Computed values

Task: estimate the r2SCAN+U result for orthorhombic rubidium vanadium oxide (Rb2VO3) in Cmcm.
Answer: density 3.71 g cm⁻³

Task: estimate the DFT (r2SCAN) result for tetragonal intermetallic Ca2FeCdSn2 in P4/nmm.
Answer: mean atomic volume 25 Å³/atom

Task: estimate the DFT (r2SCAN) result for orthorhombic potassium ruthenium antimonide (K2RuSb2) in Ibam.
Answer: net magnetization 0.0 Bohr magnetons per atom

Task: estimate the DFT (r2SCAN) result for tetragonal lithium copper gold oxide (Li2CuAuO4) in P42/mnm.
Answer: enthalpy of formation -1.1 eV atom⁻¹

Q: What does r2SCAN+U give for orthorhombic thallium strontium nickel oxide (TlSr2NiO5) in Ima2?
A: The maximum magnetic moment on an individual atom is 1.84 μ_B, the volume magnetization μ0M is 0.00 T and the energy change from FM to the most stable non-FM ordering is -70.8 meV per magnetic atom.

Task: estimate the hybrid DFT (HSE06) result for AgTaSe3 in Pnma.
Answer: theoretical band gap Eg 0.6 eV

Q: What does hybrid DFT (HSE06) give for Ta2O5 in Pmmm?
A: The theoretical band gap Eg is 1.4 eV.
Experiment gives Ta2O5 (phase not stated) a band gap of 3.9 eV.

Task: estimate the a study of an altermagnet's splitting in HSE06 (with r2SCAN+U's k-mesh correction) result for WCl3 in R-3c.
Answer: HSE06-calculated average altermagnetic (AM) splitting of opposite-spin bands 0.024 eV